First-principles data

## regular Si-Si bond near the interface of SiO2 on relaxed Si0.25Ge0.75(001), 0.7 Å into the Si0.25Ge0.75 from interface 2, total charge 0, reaction: Si-Si + H2O → Si-OH + H-Si
r²SCAN+rVV10 + transition-state theory with a kT/h prefactor results
remark: one path at one site in one model; the bonds that change differ from those named; not checked against measurements
log10 kr (s⁻¹, ZPE-corrected, T = 125 °C): -5.6
log10 kr (s⁻¹, ZPE-corrected, T = 400 °C): 2.2

## β-gallium oxide, Sr at the Ga position, charge +2, spin 3/2, on the Ga site with 6 O at a mean 2.00 Å, about Cs symmetry, nucleus: O with 3 Ga at 1.92 to 2.07 Å, 5.18 Å from the atom with the most spin
r²SCAN on HSE06 geometries results
remark: a lower, rearranged state exists; a state with opposed spins is lower; the ground state is unsure; in a test radical the isotropic part was over 25% off the all-electron value
¹⁷O hyperfine coupling (Axx + Ayy + Azz)/3: -30.9 MHz
electron–nuclear dipolar coupling constant T for ¹⁷O (A∥ = A_iso + 2T): -22.4 MHz

## interstitial O atom in the vicinity of the a-HfO2/a-In2O3 interface, distance to interface 2 = 0.3 Å, in a-HfO2, local coordination 1 Hf + 2 O at q = +2, 3 Hf at q = -2
TASK results
remark: one site in one model; the same calculation in HSE06 missed its lab check
effective electron correlation energy, U_eff, of the defect in charge state +1: -0.23 eV

## shorted MIM structure with ruthenium-terminated RuAl(001) plates and a (001)-oriented P4mm KNbO3 insulator, 16 cation planes thick, ending in NbO2 below and KO above, CsCl-type RuAl strained to fit the film, abrupt single-domain model, at the bottom electrode
RPBE on r²SCAN+rVV10 geometries results
remark: the same calculation in r2SCAN+rVV10 missed its lab check; the electrode is strained by up to 5.8%; sensitive to the k-mesh; carriers spilled into the film in r2SCAN+rVV10, so barriers and fields reflect a pinned band edge, not the interface; includes any change in the interface's bonding
ferroelectric modulation of the electron barrier height (polarisation away from minus towards the electrode): 0.76 eV

## amorphous In-Ga-Zn oxide (In:Ga:Zn = 1:4:1), In atom (bonded to 4 O; 3.34 Å from the defect) at an O vacancy (charge +2; the missing O was bonded to 3 Ga; nearest metals Ga at 2.3 Å, Ga at 2.3 Å, Ga at 2.9 Å, Zn at 3.0 Å and Ga at 3.0 Å)
LAK on r²SCAN geometries results
remark: such values missed their lab check, which had only other elements; a learned potential made the glass; includes a lasting rearrangement of the glass
quadrupole coupling constant C_Q of ¹¹⁵In: -176 MHz

## zinc-blende AlAs (space group F-43m), vacancy of Al next to interstitial H, charge -2, C3v symmetry, local vibrational mode: the highest of 2, mainly a stretch of As-H
PBEsol at r²SCAN's lattice results
ω_harm (64-site cell, 1 k-point): 1997 cm⁻¹

## rhombohedral indium gallium zinc oxide (space group R3m), W at the Zn position, ordered approximant, net defect charge +4 e, 1×10²⁶ defects/m³, e-ph scattering omitted
r²SCAN + T-matrix and Boltzmann transport results
remark: this method missed its lab check on dopants that give free carriers; the real, disordered material conducts heat much less well
average phonon-defect scattering rate at 1.5 THz due to the mass difference only: 3.8 ns⁻¹

## amorphous In-Ga oxide (In:Ga = 1:5), O atom (bonded to 3 Ga; 2.68 Å from the defect) at an O vacancy (charge +2; the missing O was bonded to 3 Ga; nearest metals Ga at 1.8 Å, Ga at 1.9 Å, Ga at 3.3 Å, Ga at 3.5 Å and Ga at 3.6 Å)
DFT (r2SCAN) results
remark: not checked against measurements; a learned potential made the glass; includes a lasting rearrangement of the glass; without the cell's charged background, about 0.2 eV higher per unit of positive charge; with the core hole its sign may differ
O 1s binding energy shift in the initial-state approximation, relative to the O mean in the pristine film: 0.48 eV
initial-state O 1s core-level shift (CLS) from the same atom's binding energy in the pristine structure: -0.03 eV

## an extra Co atom in amorphous Nb2O5, charge +2, mean over cells
HSE06 on r²SCAN geometries results
remark: not checked against measurements; a learned potential made the glass
diffusion barrier for 10 Å of travel starting at the global-minimum site: 1.47 eV

## LaF3(0001) facet, ligand transfer F* + Zn(acac)2 → acac* + ZnF(acac), which hands acac to a top La atom (originally bonded to 9 F), 1.33 nm² surface cell
rev-vdW-DF2//r²SCAN+rVV10 results
remark: not checked against measurements
initial-state adsorption energy E_ads (negative values indicate binding): -1.56 eV
energy of reaction between the separated reactants and the separated products: 0.72 eV
energy of reaction from the isolated reactants to the adsorbed products, without desorption: -0.77 eV
E_des(product): 1.49 eV
ΔE (separated reactants → separated products, most stable surface structure found): 0.47 eV

## fluorinated wurtzite ZnO(10-10), with 11.9 F per nm², C atom (in CH3; bonded to 3 H, and to Zn of the surface) of reacted InMe3 (split into C2H6In (on F and O) and CH3 (on Zn)), coverage 0.75 per nm²
r²SCAN+rVV10 results
remark: the surface is metastable, as it has a lower form; other products may be lower
d(C–H): 1.09 Å
bond length between adsorbate C and surface Zn: 1.92 Å
height above the topmost non-hydrogen atom of the adsorbate-free surface: 1.2 Å

## amorphous ternary oxide containing indium and gallium in a mole ratio of 1 to 2, O atom (neighbours In at 2.10 Å (which has 5 O), In at 2.15 Å (5 O), In at 2.16 Å (6 O); 2.56 Å from the defect) at interstitial H (charge -1; as H on metal; nearest metals In at 1.8 Å, Ga at 2.3 Å, Ga at 2.5 Å, In at 3.0 Å and In at 3.1 Å)
r²SCAN ΔSCF results
remark: not checked against measurements; a learned potential made the glass; usually not the lowest form at this charge; without the cell's charged background, about 0.2 eV higher per unit of positive charge
O 1s core-level binding energy shift relative to the O average in the defect-free film: -1.21 eV

## the gas-phase protolysis Al(CH3)2Cl + CH3CH(CH3)OH → Al(CH3CH(CH3)O)(CH3)Cl + CH4
transition-state theory with Eckart tunneling on PW6B95-D3(BJ)//ωB97X-D3(BJ) results
remark: the same calculation in ωB97M-V missed its lab check on rates; overstated, as the saddle lies below the reactants
log₁₀ of the rate coefficient in cm³ molecule⁻¹ s⁻¹ at 100 °C in the high-pressure limit: -12.5
log₁₀ of the rate coefficient in cm³ molecule⁻¹ s⁻¹ at 200 °C in the high-pressure limit: -13.2
log₁₀ of the rate coefficient in cm³ molecule⁻¹ s⁻¹ at 300 °C in the high-pressure limit: -13.6
log₁₀ of the rate coefficient in cm³ molecule⁻¹ s⁻¹ at 400 °C in the high-pressure limit: -13.9

## product-side complex on the gas-phase ligand-exchange pathway from RuF5 + Al(C2H5)3 to Ru(C2H5)F4 + Al(C2H5)2F, quartet state
PW6B95-D3(BJ)//ωB97X-D3(BJ) (ωB97X-V for some structures) results
remark: not checked against measurements
enthalpy relative to the separated reactants at 298 K: -531.2 kJ mol⁻¹

## a-InGaZnO (In:Ga:Zn = 4:1:1), In atom (bonded to 5 O and 1 H; to 5 O without the defect; 1.95 Å from the defect) at an O vacancy with one H 2.6 Å away (charge -1; as H on metal; the missing O was bonded to 3 In and 1 Zn; the metals nearest to the vacant site are Ga at 1.7 Å, In at 1.7 Å, In at 2.5 Å, In at 2.9 Å and Zn at 3.2 Å)
DFT (r2SCAN) results
remark: such values missed their lab check, which had only other elements; a learned potential made the glass; metals trap two of the electrons, and in HSE06 such forms are almost never as stable as charge +1
quadrupole coupling constant C_Q of ¹¹⁵In: 193 MHz
EFG asymmetry parameter η: 0.69

## gas-phase dissociative electron attachment e⁻ + AlMe2(NEt2) → AlMe(NEt2)⁻ + CH3
CCSD(T)//ωB97X-D3(BJ) results
remark: not checked against measurements
thermochemical threshold at 0 K: 2.47 eV

## cubic molybdenum (space group Im-3m), isolated [100] nanowire with a diameter of 1.95 nm, made, periodic cell of 60 atoms, current parallel to the wire, at 300 K
DFT (r2SCAN) results
remark: not checked against measurements
Sharvin conductance at a Fermi-level offset of -0.2 eV: 33.0 G₀
Sharvin conductance at a Fermi-level offset of -0.1 eV: 34.2 G₀
Sharvin conductance at a Fermi-level offset of +0.1 eV: 27.6 G₀
Sharvin conductance at a Fermi-level offset of +0.2 eV: 35.1 G₀

## (0001)-oriented wurtzite Al0.67Sc0.33N between shorted (110)-oriented molybdenum electrodes, 8 cation planes thick, ordered alloy with zigzag chains of the rarer cation, bcc Mo strained to fit the film, single domain, with Ga in place of all the outermost cations at its top interface, polarized away from the top interface, planes counted from the interface that the polarization points away from
r²SCAN+rVV10 results
remark: not checked against measurements; an interface reacted
local cation–anion polar displacement normal to the interface at cation plane 7: 0.53 Å
local cation–anion polar displacement normal to the interface at cation plane 8: 0.56 Å

## clean m-HfO2(-111), Br atom (in Br3Si; bonded to Si, and to Hf of the surface; one of 2 alike) of reacted SiBr4 (split into Br3Si (on Hf and O) and Br (on Hf)), areal coverage of 0.76 per square nanometer
r²SCAN on r²SCAN+rVV10 geometries results
remark: other products may be lower
Q_Bader of Br (ground state): -0.66 e
Bader charge of Br with the core hole (hole charge included): 0.05 e
core-hole-induced increase in the adsorbate's Bader electron count (overestimates CT): 0.15
range of initial-state Br 3d5/2 core-level shifts among like atoms (max − min): 0.07 eV

## amorphous ternary oxide containing gallium and zinc in a mole ratio of 2 to 1, O atom (bonded to 1 Ga and 2 Zn at 1.83 to 1.98 Å), quenched structure 6, no defects
DFT (r2SCAN) results
remark: such values missed their lab check; a learned potential made the glass
¹⁷O QCC (C_Q): 5.31 MHz
EFG asymmetry parameter η: 0.52

## RuF5 adsorbed on an aluminum-terminated RuAl(100) slab precovered with 22.3 ruthenium atoms per nm², surface cell area 1.07 nm²
rev-vdW-DF2 results
remark: this method missed its lab check on clean surfaces; the layer rearranges into a lower form than its reference; an adsorbed state may be short-lived; it may split as it lands; the layer has a lower arrangement that the search missed; the layer is metastable
energy of adsorption (negative = exothermic): -6.19 eV
weakening of adsorption relative to the clean surface (positive if weaker): 2.73 eV

## gaseous Al2(C7H16NO)2(tBu)4 (C7H16NO has SMILES CC(C)(C)NCCC[O-]), from the crystal with space group C2/c, 4 formula units per primitive cell, hypothetical packing copied from the Ga analogue, an ordered model of a disordered crystal
rev-vdW-DF2 results
dipole moment μ: 1.51 D
mean Al–O bond distance: 1.874 Å
mean Al–C bond distance: 2.020 Å

## α-quartz silica (space group P3221), complex of Li at an interstitial site and B at the Si position, lowest-energy configuration for each charge state
hybrid DFT (HSE06) results
remark: the supercell may bias an open shell's anisotropy; not checked against measurements
formation energy shift per percent of tensile biaxial (001) strain, q = +1, at EF = EV: -18 meV/%
strain derivative of the defect formation energy for uniaxial stress along [100] (tensile strain positive), charge state +1, EF at the VBM, minimum over defect orientations: -47 meV/%
upper limit over orientations of the formation energy vs. tensile strain slope, uniaxial stress along [100], charge +1, Fermi energy at the valence band edge: 22 meV/%

## zinc-blende GaAs (space group F-43m), As on Ga's site next to a vacancy of Ga, charge 0, spin 1/2, about C1 symmetry, nucleus: As with 3 Ga at 2.43 to 2.46 Å, with the most spin
PBEsol on HSE06 geometries results
remark: probably depends on the cell's size; rough, as it's sensitive to the k-mesh
eQV_zz/h at the ⁷⁵As nucleus: 29.1 MHz

## W occupying Al sites at the coincidence-lattice interface of RuAl(110) against Ti-terminated TiN(111), areal solute density 1/1.64 nm⁻², commensurate 13:21 surface cells, θ = 11.3°, ε(TiN) = 1.7%, -1.2%
DFT (PBEsol) results
remark: not checked against measurements; an idealized interface, with no sites tried inside the TiN
E_seg at the most stable segregation site, relative to a substitutional site in bulk RuAl (negative if bound): 0.09 eV

## Se vacancy with added NH near the interface of amorphous HfO2 on monolayer WSe2, 1.6 Å from interface 1 in monolayer WSe2
HISS results
remark: one site in one model; one charge is only metastable; the same calculation in HSE06 missed its lab check
thermodynamic charge transition level ε(0/-1) relative to the valence band maximum of monolayer WSe2: 2.04 eV

## LaCl3(10-10) facet, ligand transfer Cl* + H(Me2amd) → Me2amd* + HCl (Me2amd = N,N'-dimethylacetamidinate), which hands Me2amd to a top La atom (originally bonded to 8 Cl), 1.96 nm² surface cell
rev-vdW-DF2//r²SCAN+rVV10 results
remark: r2SCAN+rVV10 missed its lab check on barriers; a lower path may exist
intrinsic barrier from the adsorbed state: 1.73 eV
saddle-point energy relative to the separated reactants: 0.38 eV
ETS − E_products(ads): 0.07 eV
overall activation barrier including product desorption (maximum energy increase from any state to a subsequent one): 1.85 eV

## cubic carbon (space group Fd-3m), Be–vacancy pair, charge -3, spin 1/2, about Cs symmetry, nucleus: C with 4 C at 1.54 to 1.56 Å, 2.48 Å from the atom with the most spin, mean of 2 alike
r²SCAN on HSE06 geometries results
Voronoi spin population of the atom: 0.018 electrons

## S adsorbed on clean Rh(111), coverage 12.1 nm⁻², 0.75 nm² surface cell
r²SCAN+rVV10 results
remark: a rebuilt layer, which a real surface needn't reach; from a provisional projection; r2SCAN+rVV10's magnetism here may be an artefact
pre-modification mean ICOHP of intact back bonds to Rh for lifted surface Rh coordinated by 4 added S: -1.31 eV
average ICOHP per intact back bond to Rh on the modified surface (raised surface Rh coordinated by 4 added S): -0.50 eV

## hexagonal vanadium aluminum carbide (space group P63/mmc), vacancy-mediated migration of Ag, occupying the Al lattice site, associated with a missing Al atom
optB86b-vdW on r²SCAN geometries results
remark: the same calculation in r2SCAN missed its lab check
Q at fixed vacancy concentration: 0.81 eV

## hydroxylated hexagonal La2O3(0001) surface at a coverage of 10.0 OH nm⁻², surface O atom (bonded to 3 La, and to Si of the adsorbate; 0.2 Å below the adsorbate-free surface's top heavy atom) beside the adsorbed product of the step O-H* + Si2Cl6 → O-Si(SiCl3)Cl2* + HCl (SiCl3 = trichlorosilyl), areal coverage of 0.83 per square nanometer
r²SCAN on r²SCAN+rVV10 geometries results
remark: one of several forms of this termination; the surface is metastable, as it has a lower form; the product may have lower forms
Q_Bader of O (ground state): -1.54 e

## amorphous In-Zn oxide (In:Zn = 1:3), O atom (bonded to 4 Zn; to 1 In and 3 Zn without the defect; 3.90 Å from the defect) at interstitial H (charge -1; as a hydroxyl; nearest metals Zn at 2.3 Å, Zn at 2.4 Å, Zn at 2.4 Å, In at 2.7 Å and Zn at 2.8 Å)
LAK on r²SCAN geometries results
remark: such values missed their lab check; a learned potential made the glass; it may ionize in a larger cell; metals trap two of the electrons, and in HSE06 such forms are almost never as stable as charge +1; includes a lasting rearrangement of the glass
¹⁷O QCC (C_Q): -1.24 MHz